Simulation summary

crystal	case	theory	remark	¹⁷O quadrupole coupling constant (C_Q) [MHz]
amorphous InGaZnO4	O atom (bonded to 1 In, 2 Ga and 1 Zn; 3.88 Å from the defect) at interstitial H (charge +1; as a hydroxyl; nearest metals Ga at 2.5 Å, In at 2.7 Å, In at 2.8 Å, Ga at 3.1 Å and In at 3.1 Å)	HSE06 on r2SCAN geometries	such values missed their lab check; a learned potential made the glass	4.16